DFT results

In4PAsSb2 [R3m], -1% biaxial strain in the (0001) plane by PET-MAD-S 1.6 (machine-learned potential) → volume 30.4 Å³/atom